Simulation summary

We ran transition-state theory on HSE06-D3(BJ)//r2SCAN+rVV10 on the reaction O-H* + MoCl5 → O-MoCl4* + HCl at a full inhibitor layer of acetylacetone (enol) (bound by Hacac + OH* → C5H7O2* + H2O; 3.3 per nm²), less one molecule per cell, on amorphous HfO2 with 6.7 OH per 100 Å² of surface (1.19 nm² cell, gas at 10 Pa) (remark: not checked against measurements; one patch of a glass that a learned potential made; with estimated vibrations) and found that its common logarithm of the rate coefficient for the reverse process (per second) at 400 °C is 5.8 and its log10 of the probability of reaction per gas-surface collision at 400 °C is -0.8.

When the reaction HfCp(NMe2)3 → C11H22HfN3* + H* (by C-H scission; HfCp(NMe2)3 = (cyclopentadienyl)tris(dimethylamido)hafnium) at a full inhibitor layer of benzaldehyde (bound by benzaldehyde → C7H5O* + ½ H2; 2.0 per nm²) on clean W(110) (1.48 nm² cell, gas at 10 Pa) is calculated with transition-state theory on rev-vdW-DF2//r2SCAN+rVV10 (remark: not checked against measurements; a product has no bond to the surface, and might desorb; an unconfirmed saddle; with estimated vibrations), the common logarithm of the rate coefficient for the reverse process (per second) at 250 °C is 6.4.

We ran transition-state theory on r2SCAN+rVV10 on the reaction Hf(NO3)4 → HfN4O12* (with its ring open) at a full inhibitor layer of aniline (bound by aniline → C6H6N* + ½ H2; 1.9 per nm²), less one molecule per cell, on clean Ru(0001) (1.57 nm² cell, gas at 10 Pa) (remark: not checked against measurements; from a constrained structure, not a true saddle; other bonds change too; with estimated vibrations) and found that its common logarithm of the rate coefficient for the reverse process (per second) at 250 °C is -20.7.

When the reaction Ru(dmbd)(CO)3 → Ru(dmbd)(CO)2* + CO* (Ru(dmbd)(CO)3 = tricarbonyl(2,3-dimethylbutadiene)ruthenium) on Mo(110) with a (2×1) overlayer of 0.5 ML O in threefold hollow sites (1.12 nm² cell, gas at 10 Pa) is calculated with transition-state theory on rev-vdW-DF2//r2SCAN+rVV10 (remark: this method missed its lab check on sticking probabilities; the product is barely a minimum), the common logarithm of the rate coefficient for the reverse process (per second) at 250 °C is 12.4.

We ran transition-state theory on r2SCAN+rVV10 on the reaction HfCl4 → HfCl3* + Cl* at a full inhibitor layer of aniline (bound by aniline → C6H6N* + ½ H2; 4.5 per nm²) on TiN (100), bare (1.78 nm² cell, gas at 10 Pa) (remark: not checked against measurements; from a constrained structure, not a true saddle; other bonds change too; the inhibitors move aside, over an unknown barrier; with estimated vibrations) and found that its common logarithm of the rate coefficient for the reverse process (per second) at 250 °C is -8.4.

When the reaction [C8H17S]* + MoCl5 → Cl* + [C8H17S]MoCl4 at a full inhibitor layer of 1-octanethiol (bound by OctSH + OH* → C8H17S* + H2O; 4.5 per nm²), less one molecule per cell, on amorphous Al2O3 with 7.2 OH per nm² (1.11 nm² cell, gas at 10 Pa) is calculated with transition-state theory on HSE06-D3(BJ)//r2SCAN+rVV10 (remark: not checked against measurements; from a constrained structure, not a true saddle; in the adsorbed product the ligand only bridges to the surface; one patch of a glass that a learned potential made; the slab has a lower form; the true top may be higher; with estimated vibrations), the common logarithm of the rate coefficient for the reverse process (per second) at 400 °C is 6.8.

When the reaction O-H* + MoCl5 → O-MoCl4* + HCl on amorphous TiO2 with 4.1 OH per 100 Å² of surface (1.46 nm² cell, gas at 10 Pa) is calculated with transition-state theory on r2SCAN+rVV10 (remark: this method missed its lab check on sticking probabilities; one patch of a glass that a learned potential made; with estimated vibrations), the common logarithm of the rate coefficient for the reverse process (per second) at 250 °C is 4.1 and the log10 of the probability of reaction per gas-surface collision at 250 °C is 0.0.

When the reaction O-H* + Al(iBu)3 → O-Al(iBu)2* + isobutane (Al(iBu)3 = triisobutylaluminium) on amorphous SiO2 with 4.1 OH per 100 Å² of surface (1.45 nm² cell, gas at 10 Pa) is calculated with transition-state theory on r2SCAN+rVV10 (remark: this method missed its lab check on sticking probabilities; one patch of a glass that a learned potential made; the reference surface relaxed to a lower form; the slab has a lower form), the common logarithm of the rate coefficient for the reverse process (per second) at 250 °C is -4.7 and the log10 of the probability of reaction per gas-surface collision at 250 °C is 0.0.

We ran transition-state theory on HSE06-D3(BJ)//r2SCAN+rVV10 on the reaction [C11H19O2]* + RuO4 → [C11H19O2]O2RuO2* at a full inhibitor layer of 2,2,6,6-tetramethyl-3,5-heptanedione (enol) (bound by Hthd + NH2* → C11H19O2* + NH3; 1.7 per nm²) on a-Si3N4 with 4.3 NH2/nm² and 4.3 NH/nm² (1.16 nm² cell, gas at 10 Pa) (remark: not checked against measurements; its edge-sharing tetrahedra may be unusually reactive; one patch of a glass that a learned potential made; the slab has a lower form; with estimated vibrations) and found that its common logarithm of the rate coefficient for the reverse process (per second) at 250 °C is -5.8.

We ran transition-state theory on r2SCAN+rVV10 on the reaction [C4H9O3P]H* + RuO4 → [C4H9O3P]ORuO2(OH)* at a full inhibitor layer of butylphosphonic acid (bound by BuPO3H2 → PC4H10O3* + ½ H2; 5.4 per nm²) on bare Cu(111) (1.48 nm² cell, gas at 10 Pa) (remark: not checked against measurements; with estimated vibrations) and found that its common logarithm of the rate coefficient for the reverse process (per second) at 250 °C is -7.5 and its log10 of the probability of reaction per gas-surface collision at 250 °C is -9.0.

We ran transition-state theory on rev-vdW-DF2//r2SCAN+rVV10 on the reaction MoCl5 → MoCl4* + Cl* at a full inhibitor layer of 3-hexyne (bound by hexyne → C6H9* + ½ H2; 3.4 per nm²) on clean Co(0001) (1.47 nm² cell, gas at 10 Pa) (remark: not checked against measurements; a product has no bond to the surface, and might desorb; each molecule is taken to wait as the bound ion; from a constrained structure, not a true saddle; with estimated vibrations) and found that its common logarithm of the rate coefficient for the reverse process (per second) at 400 °C is 8.9.

We ran transition-state theory on r2SCAN+rVV10 on the reaction Mo(PhEt)2 → C16H19Mo* + H* (by C-H scission; Mo(PhEt)2 = bis(ethylbenzene)molybdenum) on clean Pt(111) (1.07 nm² cell, gas at 10 Pa) (remark: this method missed its lab check on sticking probabilities; crowded by its periodic images; its electronic state is in doubt; with estimated vibrations) and found that its common logarithm of the rate coefficient for the reverse process (per second) at 250 °C is 2.1.

When the reaction Ru(EtCp)2 → C14H17Ru* + H* (by C-H scission; Ru(EtCp)2 = bis(ethylcyclopentadienyl)ruthenium) at a full inhibitor layer of aniline (bound by aniline → C6H6N* + ½ H2; 3.4 per nm²), less one molecule per cell, on bare WC(0001), ending in W (0.88 nm² cell, gas at 10 Pa) is calculated with transition-state theory on rev-vdW-DF2//r2SCAN+rVV10 (remark: not checked against measurements; with estimated vibrations), the common logarithm of the rate coefficient for the reverse process (per second) at 250 °C is 4.5 and the log10 of the probability of reaction per gas-surface collision at 250 °C is 0.0.

We ran transition-state theory on optB88-vdW//r2SCAN+rVV10 on the reaction aniline → NHPh* + H* (by N-H scission, with further changes of bonds) on clean C54-TiSi2(001) surface (1.57 nm² cell, gas at 10 Pa) (remark: r2SCAN+rVV10 missed its lab check on sticking probabilities; other bonds change too; the slab has a lower form) and found that its common logarithm of the rate coefficient for the reverse process (per second) at 250 °C is 3.6 and its log10 of the probability of reaction per gas-surface collision at 250 °C is 0.0.

When the reaction C6H6N* + H2 → aniline + H* at a full inhibitor layer of aniline (bound by aniline + OH* → C6H6N* + H2O; 3.6 per nm²) on wurtzite CoO(0001) with 5.7 bridging OH per nm² (a model of cobalt's native oxide) (1.40 nm² cell, gas at 10 Pa) is calculated with transition-state theory on optB88-vdW//r2SCAN+rVV10 (remark: r2SCAN+rVV10 missed its lab check on layers' densities and losses; the reference surface relaxed to a lower form; the surface rearranged as it relaxed; this method nearly closes the oxide's gap), the common logarithm of the rate coefficient for the reverse process (per second) at 250 °C is 9.5, the Arrhenius activation energy for product desorption into the gas phase at 250 °C is 0.82 eV, the log10 of the desorption rate constant of the gaseous product in s⁻¹ at 250 °C is 10.1 and the log10 of the probability of reaction per gas-surface collision at 250 °C is -6.8.